dehydrated a-SiO₂ surface carrying free OH groups (1.4 per nm²) alongside strained, exposed Si atoms, Hf atom (bonded to 4 O, and to O of the surface) of intact adsorbed Hf(OMe)4, at a coverage of 0.69/nm² by PBEsol ΔSCF on r2SCAN+rVV10 geometries (remark: not checked against measurements; one small patch, and a learned potential made the glass; the surface is metastable, as it has a lower form; at best metastable, as a reacted form is lower; less sure for a transition metal in a compound) => core-level Hf 4f7/2 binding-energy shift (relative to Hf bonded to 4 O in gaseous Hf(OMe)4) 1.45 eV
hydroxylated monoclinic HfO₂ (1̄11) facet with 2.3 terminal OH and 2.3 μ-OH groups per nm², surface Hf atom (bonded to 6 O, and to I of the adsorbate; 1.6 Å below the adsorbate-free surface's top heavy atom; one of 3 alike) beside intact adsorbed HfI4, at a coverage of 0.76/nm² by PBEsol ΔSCF on r2SCAN+rVV10 geometries (remark: its lab check passed, but had no case like this; at best metastable, as a reacted form is lower; a bond of the surface opens; less sure for a transition metal in a compound) => Hf 4f7/2 binding energy shift relative to the substrate peak 0.15 eV